First-principles data

r2SCAN predicts that hexagonal La2MgAl3 (#194) has an elastic constant (C11) of 123 GPa, an elastic constant (C12) of 28.8 GPa, an elastic constant (C13) of 31.4 GPa, an elastic constant (C33) of 131 GPa and an elastic constant (C44) of 47.0 GPa.
r2SCAN predicts that orthorhombic BaAg4Se3 (#63) has an elastic constant (C11) of 96.1 GPa, an elastic constant (C12) of 39.7 GPa, an elastic constant (C13) of 36.1 GPa, an elastic constant (C22) of 53.7 GPa, an elastic constant (C23) of 38.0 GPa and an elastic constant (C33) of 61.4 GPa.
r2SCAN predicts that LaIrSi3 (I4mm) has an elastic constant (C11) of 226 GPa, an elastic constant (C12) of 69.2 GPa, an elastic constant (C13) of 85.1 GPa, an elastic constant (C33) of 236 GPa, an elastic constant (C44) of 73.3 GPa and an elastic constant (C66) of 66.0 GPa.
r2SCAN gives triclinic SrUO2(SeO3)2 (#2) an elastic constant (C24) of 6.5 GPa, an elastic constant (C25) of 0.4 GPa, an elastic constant (C26) of -17.7 GPa, an elastic constant (C34) of 6.9 GPa, an elastic constant (C35) of 17.7 GPa and an elastic constant (C36) of 3.3 GPa.
r2SCAN gives orthorhombic YMg4Ga2 (#65) an elastic constant (C44) of 35.9 GPa, an elastic constant (C55) of 48.4 GPa and an elastic constant (C66) of 36.0 GPa.
r2SCAN gives monoclinic Sr3Mg2Ag4 (#12) an elastic constant (C46) of 1.7 GPa.
r2SCAN+rVV10 gives triclinic C32H28Co3N6O10 (#2) an elastic constant (C11) of 39.0 GPa, an elastic constant (C12) of 16.8 GPa, an elastic constant (C13) of 20.9 GPa, an elastic constant (C22) of 49.5 GPa, an elastic constant (C23) of 20.2 GPa and an elastic constant (C33) of 25.9 GPa.
r2SCAN+U gives triclinic Bi2MnInO6 (#1) an elastic constant (C45) of 0.6 GPa, an elastic constant (C46) of 0.7 GPa and an elastic constant (C56) of 5.4 GPa.
r2SCAN gives monoclinic AgCuO2 (#14) an elastic constant (C44) of 30.8 GPa, an elastic constant (C55) of 46.7 GPa, an elastic constant (C66) of 45.0 GPa, an elastic constant (C15) of 28.1 GPa, an elastic constant (C25) of 8.5 GPa and an elastic constant (C35) of -37.0 GPa.
r2SCAN predicts that monoclinic AgGe2AsS6 (#15) has an elastic constant (C11) of 62.9 GPa, an elastic constant (C12) of 15.5 GPa, an elastic constant (C13) of 23.1 GPa, an elastic constant (C22) of 45.7 GPa, an elastic constant (C23) of 23.7 GPa and an elastic constant (C33) of 77.7 GPa.
r2SCAN predicts that monoclinic potassium nitrite (KNO2) (#14) has an elastic constant (C11) of 19.9 GPa, an elastic constant (C12) of 17.1 GPa, an elastic constant (C13) of 11.1 GPa, an elastic constant (C22) of 29.7 GPa, an elastic constant (C23) of 12.8 GPa and an elastic constant (C33) of 24.0 GPa.
r2SCAN gives orthorhombic Ag2SnSiS4 (#31) an elastic constant (C44) of 4.5 GPa, an elastic constant (C55) of 15.7 GPa and an elastic constant (C66) of 10.8 GPa.
r2SCAN+U gives FeCr2O4 (Cmcm) an elastic constant (C44) of 82.2 GPa, an elastic constant (C55) of 46.7 GPa and an elastic constant (C66) of 109 GPa.
r2SCAN+U gives triclinic CaFe2(P2O7)2 (#2) an elastic constant (C44) of 55.3 GPa, an elastic constant (C55) of 65.9 GPa, an elastic constant (C66) of 35.7 GPa, an elastic constant (C14) of 5.4 GPa, an elastic constant (C15) of -26.5 GPa and an elastic constant (C16) of 14.5 GPa.
r2SCAN+U predicts that clinopyroxene CaFeGe2O6 has an elastic constant (C46) of 4.1 GPa.
r2SCAN predicts that rhombohedral Ba2Zr7O16 (#148) has an elastic constant (C15) of 10.5 GPa.